Calculated properties

Crystal & Case & Method & Remark & Gibbs free energy of the reactant complex relative to the separated reactants at 25 °C [kJ/mol] & G(TS1) − G(separated reactants) for Ga–F formation at 25 °C [kJ/mol] & ΔG for forming the first intermediate, with the bond unbroken and a new non-water ligand on the metal, from the separate reactants at 25 °C [kJ/mol] & Relative free energy of TS2 at 25 °C (Ga-F bond formation, separated reactants taken as zero) [kJ/mol] & Relative Gibbs energy ΔG of INT2 (bond uncleaved, incoming non-water group bound to the metal, 25 °C, separated reactants as zero) [kJ/mol] & G(TS3, Ga-O breaking) − ΣG(isolated reactants) at 25 °C [kJ/mol] \\
\hline
Ga–O scission by 2 HF(aq) in the Ga(OH)$_{2}$(H$_{2}$O)-OGa(OH)$_{2}$(H$_{2}$O) cluster representing Ga$_{2}$O$_{3}$ & via initial addition of the incoming ligand to the metal, 1 M etchant as a preformed complex, 3 added explicit waters & ωB97M-V/SMD//B3LYP-D4 & this method missed its lab check; includes the metal's uptake of water; the metal may hold too few waters; forms with a further bridge, which can be much lower, were left out & -14.0 & 4.3 & -36.8 & -10.8 & -71.9 & -23.5 \\